According to LDA, orthorhombic Ga4PNSb2 (space group Amm2, No. 38) has a V/N of 21.0 Å³ per atom. According to PET-OMat-S (machine-learned potential), orthorhombic Sr2Au3Ga (space group Pmm2, No. 25) has a modulus of rigidity (Hill average) of 20.00 GPa, a Young's modulus (Voigt–Reuss–Hill average) of 52.64 GPa, a Poisson's ratio (Voigt–Reuss–Hill average) of 0.316, a longitudinal sound velocity vl (polycrystalline) of 2.885 km/s, a transverse acoustic velocity vT in polycrystalline form of 1.496 km/s and a Debye temperature derived from elastic moduli of 168.5 K. At the PET-MAD-S 1.6 (machine-learned potential) level, trigonal BaInAs (space group P3m1, No. 156) (remark: without LO-TO splitting) shows a highest optical phonon frequency at Γ of 162 1/cm. According to PBEsol+SOC, tetragonal Ba4MnZn3Ge4 (space group I-42m, No. 121) has an electronic density of states near the Fermi level (within about 0.4 eV) of 0.312 states/eV per atom, a largest single-site spin moment (m_max) of 3.720 Bohr magnetons and a magnitude of the largest atomic orbital magnetic moment of 0.017 Bohr magnetons. At the PBEsol level, rhombohedral Ba3Zn3AsP2H3 (space group R3, No. 146) shows a directional harmonic mean hole mass ⟨1/mh*⟩⁻¹ of 1.175 m_0, a modulus of rigidity (Hill average) of 39.68 GPa, a Young's modulus (Voigt–Reuss–Hill average) of 96.31 GPa, a C11 of 128.9 GPa and a C12 of 34.02 GPa. According to N12, GaAl4N5 (space group Imm2) (remark: doubtful) has an average electron effective mass of 0.38 m_0. At the MGGAC level, orthorhombic ordered Mg0.25Zn0.75S0.25Te0.25Se0.5 (space group Pmm2, No. 25) shows an average electron effective mass of 0.20 m_0. At the LAK level, rock-salt germanium carbide (space group Fm-3m, No. 225) shows an electronic density of states near the Fermi level (within about 0.2 eV) of 0.365 states/eV per atom and an average band velocity magnitude at EF of 6.915 10⁵ m/s.